Calculated properties

HfN in Fm-3m / PBEsol on rescaled r2SCAN geometries (remark: not checked against measurements) / ballistic conductance per cross-sectional area of the bulk crystal for [100] transport at room temperature: 1.08 ×10¹⁵ S/m²
OsAl in Pm-3m / PBEsol + non-self-consistent spin-orbit coupling on rescaled r2SCAN geometries (remark: not checked against measurements) / ballistic conductance per cross-sectional area of the bulk crystal for [100] transport at room temperature: 1.21 ×10¹⁵ S/m²